Simulation summary

| Crystal | Space group | Theory | Result |
|---|---|---|---|
| TaSiTe | P4/nmm | r²SCAN+rVV10 | density of states at the Fermi level with spin-orbit coupling 0.39 per eV per atom |
| CoTa₄S₈ | P6₃/mmc, hexagonal | DFT (r2SCAN) | density of states at the Fermi level with spin-orbit coupling 0.30 per eV per atom; atomisation energy per atom including spin-orbit effects 5.64 eV atom⁻¹ |
| HfMnPt2 | P4/mmm | DFT (r2SCAN) | density of states at the Fermi level with spin-orbit coupling 0.34 per eV per atom; atomisation energy per atom including spin-orbit effects 5.77 eV atom⁻¹ |
| Ir₄Zn₅ | I4/mmm, tetragonal | DFT (r2SCAN) | density of states at the Fermi level with spin-orbit coupling 0.55 per eV per atom; atomisation energy per atom including spin-orbit effects 3.81 eV atom⁻¹ |
| RuRh₂IrGa₄ | R-3m, rhombohedral | DFT (r2SCAN) | density of states at the Fermi level with spin-orbit coupling 0.18 per eV per atom |
| ThNiAl₄Si₂ | P4/mmm, tetragonal | DFT (r2SCAN) | density of states at the Fermi level with spin-orbit coupling 0.44 per eV per atom |
| VW₂Cr | P4/mmm, tetragonal | DFT (r2SCAN) | density of states at the Fermi level with spin-orbit coupling 0.46 per eV per atom; atomisation energy per atom including spin-orbit effects 5.81 eV atom⁻¹ |
| Mg₈Au₃Bi₂ | Cmmm, orthorhombic | DFT (r2SCAN) | density of states at the Fermi level with spin-orbit coupling 0.20 per eV per atom |
| Ba₂TaAs₃ | Cmcm, orthorhombic | r²SCAN+rVV10 | density of states at the Fermi level with spin-orbit coupling 0.31 per eV per atom |
| YbNi5Si3 | Pnma | DFT (r2SCAN) | density of states at the Fermi level with spin-orbit coupling 1.11 per eV per atom |
| PtAuBi₂ | P-3m1, trigonal | r²SCAN+rVV10 | density of states at the Fermi level with spin-orbit coupling 0.49 per eV per atom |
| BaPt2Ga5 | Immm | DFT (r2SCAN) | density of states at the Fermi level with spin-orbit coupling 0.27 per eV per atom |
| ordered Hf₀.₅Zr₀.₅Fe₅ | Pmmm, orthorhombic | DFT (r2SCAN) | density of states at the Fermi level with spin-orbit coupling 0.49 per eV per atom; atomisation energy per atom including spin-orbit effects 4.83 eV atom⁻¹ |
| Ti4RhIr | P4/mmm | DFT (r2SCAN) | density of states at the Fermi level with spin-orbit coupling 0.38 per eV per atom; atomisation energy per atom including spin-orbit effects 5.76 eV atom⁻¹ |
| Hf₁₀C₉ | C2/c, monoclinic | DFT (r2SCAN) | density of states at the Fermi level with spin-orbit coupling 0.20 per eV per atom; atomisation energy per atom including spin-orbit effects 7.84 eV atom⁻¹ |
| Sc₃CBi | Cmcm, orthorhombic | DFT (r2SCAN) | density of states at the Fermi level with spin-orbit coupling 0.63 per eV per atom |
| ordered Ta₀.₅Nb₀.₅ | Pm-3m, cubic | DFT (r2SCAN) | density of states at the Fermi level with spin-orbit coupling 1.35 per eV per atom; atomisation energy per atom including spin-orbit effects 6.93 eV atom⁻¹ |
| Hf2NbRu5B2 | P4/mbm | DFT (r2SCAN) | density of states at the Fermi level with spin-orbit coupling 0.29 per eV per atom; atomisation energy per atom including spin-orbit effects 6.84 eV atom⁻¹ |
| HfVSi | Pnma, orthorhombic | DFT (r2SCAN) | density of states at the Fermi level with spin-orbit coupling 0.59 per eV per atom; atomisation energy per atom including spin-orbit effects 5.86 eV atom⁻¹ |
| Pt2AgZn2 | P4/mbm | DFT (r2SCAN) | density of states at the Fermi level with spin-orbit coupling 0.26 per eV per atom |
| Na3PaHf2S6 | C2/m | DFT (r2SCAN) | density of states at the Fermi level with spin-orbit coupling 0.38 per eV per atom |
| Ba8RhAu2Sn | P2/m | DFT (r2SCAN) | density of states at the Fermi level with spin-orbit coupling 0.84 per eV per atom |
| Ba₂PtSi | P2₁/m, monoclinic | DFT (r2SCAN) | density of states at the Fermi level with spin-orbit coupling 0.45 per eV per atom |
| BaPtSb | P6₃/mmc, hexagonal | r²SCAN+rVV10 | density of states at the Fermi level with spin-orbit coupling 0.86 per eV per atom |
| Ag₆ZnSn | P-1, triclinic | DFT (r2SCAN) | density of states at the Fermi level with spin-orbit coupling 0.25 per eV per atom |
| Sc₆FeSn₂ | P-62m, hexagonal | DFT (r2SCAN) | density of states at the Fermi level with spin-orbit coupling 0.28 per eV per atom |
| RuIrGa₂ | Fm-3m, cubic | DFT (r2SCAN) | density of states at the Fermi level with spin-orbit coupling 0.26 per eV per atom |
| Ag₂AuZn | P4/mmm, tetragonal | DFT (r2SCAN) | density of states at the Fermi level with spin-orbit coupling 0.28 per eV per atom |
| Sr₂Ni₄Sn₃Sb | P-4m2, tetragonal | DFT (r2SCAN) | density of states at the Fermi level with spin-orbit coupling 0.56 per eV per atom |
| Zr₂Cu₂Sn | Cmmm, orthorhombic | DFT (r2SCAN) | density of states at the Fermi level with spin-orbit coupling 0.74 per eV per atom |
| Hf7Ni3 | P63mc | DFT (r2SCAN) | density of states at the Fermi level with spin-orbit coupling 0.96 per eV per atom; atomisation energy per atom including spin-orbit effects 5.87 eV atom⁻¹ |
| Zr₂Pt₂Ge | P4/mbm, tetragonal | DFT (r2SCAN) | density of states at the Fermi level with spin-orbit coupling 0.40 per eV per atom |